Simulation summary

* AlCrO3 [R-3, No. 148]: DFT-r2SCAN shear modulus G 140 GPa, Young's modulus 353 GPa
* LaCu31O48 [R3, No. 146]: r2SCAN+U bulk modulus K 193 GPa
* B2SO6 [P21/c, No. 14]: r2SCAN+rVV10 V/N 10.5 Å^3/atom
* ordered Sc0.5Al0.5N [P3m1, No. 156]: DFT-HSE06 calculated direct gap Eg^dir 4.59 eV
* NbAs [Pmmn, No. 59]: DFT-r2SCAN magnetization M 0.00 μ_B/atom
* Rb2ZnTe2 [P42/mcm, No. 132]: DFT-HSE06 calculated direct gap Eg^dir 2.72 eV
* Ca3Ru2O7 [Cmc21], (100) surface: RPBE Ead of H using RPBE -0.29 eV, DFT-RPBE OH adsorption energy 0.03 eV, RPBE adsorption energy difference ΔE_H − ΔE_OH -0.32 eV
* KHf4Si6Te2 [Cmmm, No. 65]: r2SCAN+rVV10 shear modulus G 58 GPa, Young's modulus 142 GPa